Simulation summary

[r²SCAN+D3(BJ)] rhombohedral FrRuF₆ (space group R3̄m, no. 166): average volume per atom = 18.9 Å3/atom
[PET-OMAD-S (machine-learned potential)] tetragonal Ta₂Pt (space group I4/mmm, no. 139): shear modulus (VRH average) = 64.26 GPa, isotropic Young's modulus in the Voigt–Reuss–Hill (VRH) scheme = 176.8 GPa, C11 = 397.3 GPa, C12 = 120.2 GPa, C13 = 173.4 GPa, C33 = 408.4 GPa